Simulation summary

Formula	Space group	System	Method	E_vac − EF [eV]	expt.
HfN	-	(112̄0)-oriented slab, approximately 8 Å thick	BEEF-vdW	3.85	-
CRhV₂	#160	(112̄0)-oriented surface, t_film = 7.1 Å	BEEF-vdW	4.23	-
Sb₄Se₃Te₃	#71	(0 1 0)-oriented surface, t_film = 6.0 Å	HSE06	3.97	-
CuNi₅	#123	(1 1 0)-oriented surface, t_film = 3.5 Å	r2SCAN	4.93	-
Ni₂SnZr	#194	(101̄0)-oriented surface, t_film = 11.0 Å	r²SCAN+rVV10	3.75	-
CaRhZn	#62	(1 1 0)-oriented surface, t_film = 11.1 Å	PBEsol	3.34	-
Ag₄Ga₅Zn₂	#12	(0 0 1)-oriented surface, t_film = 18.9 Å	PBEsol	4.58	-
BaMgAgGa	R3m	(11-20) surface, 7.0 Å film	HSE03+SOC	3.44	-
CuV₅	#65	(0 1 0)-oriented surface, t_film = 12.0 Å	vdW-DF-cx	4.39	-
CaNi₄Sn₆	#121	(0 0 1)-oriented surface, t_film = 14.0 Å	r²SCAN+rVV10	4.48	-
Nb₂Ru₅Ti₃	#123	(1 1 0)-oriented surface, t_film = 8.7 Å	LDA	4.31	-
La2Cu2Ga	P4/mbm	(101) surface, 7.0 Å film	N12	2.54	-
Sc₂Te₄Y	#12	(0 0 1)-oriented surface, t_film = 6.4 Å	HSE06	4.81	-
CaRh2Al2	P4/mbm	(100) surface, 11.1 Å film	PBEsol	4.46	-
CuZn2Al	I4/mmm	(100) surface, 7.5 Å film	HSE06	4.36	-
LaMoO₄	#15	(0 1 0)-oriented surface, t_film = 17.2 Å	PBEsol	3.44	-
S₂Zr₅	#15	(0 0 1)-oriented surface, t_film = 15.9 Å	PBEsol	3.54	-
MoNi₂Zn	-	(110)-oriented slab, ~7 Å thick, outermost Mo replaced by W	vdW-DF-cx	4.68	-
CaRuY₂	#123	(1 1 0)-oriented surface, t_film = 12.0 Å	HISS	3.13	-
Ir₂TaZr	#123	(1 1 0)-oriented surface, t_film = 10.5 Å	PBEsol	4.21	-
corundum-type O₃Ti₂	-	(112̄0)-oriented surface, t_film = 5.0 Å	r²SCAN+D3(BJ)	3.61	O3Ti2 (R-3c): work function 3.9 eV (single crystal, (10-12) face, UHV cleaved)
SrZrPt2	-	(110) film, about 10 Å thick (on the ordered crystal's own axes), with Ca for the outermost Sr	HSE06	3.30	-
AsS₂Y₃	#164	(112̄0)-oriented surface, t_film = 3.9 Å	PBEsol	2.91	-
C₆Nb₂Sc₃Ta	#12	(0 1 0)-oriented surface, t_film = 4.8 Å	r²SCAN+SOC	3.81	-